First-principles data

At the HSE06 on r2SCAN geometries level, an O atom (bonded to 2 Ga and 2 Zn; 3.78 Å from the defect) at an O vacancy holding one H (charge -1; as H on metal; the missing O was bonded to 2 In and 2 Zn; nearest metals In at 1.7 Å, Zn at 1.8 Å, In at 2.1 Å, Zn at 2.3 Å and Ga at 3.4 Å) in a-InGaZnO$_4$ at a low density of 5.24 g/cm³ (remark: such values missed their lab check; a learned potential made the glass; it may ionize in a larger cell; metals trap two of the electrons, and in HSE06 such forms are almost never as stable as charge +1) shows a nuclear quadrupole coupling constant C_Q of ¹⁷O of -3.15 MHz.